Computed values

## CsKCl2 (R-3m), at 6 GPa
GW (G0W0@PBEsol) results
computed band gap: 7.81 eV